compound; space group; theory; result
Sc3Pt3Zn2; P63/mcm; r²SCAN; "mean Bader basin volume (Sc) 11.5 Å³; mean Bader basin volume (Pt) 27.5 Å³; mean Bader basin volume (Zn) 13.0 Å³"
Ca2V2O7; C2/m; r²SCAN; "mean Bader basin volume (Ca) 12.6 Å³; mean Bader basin volume (V) 7.4 Å³; mean Bader basin volume (O) 17.4 Å³"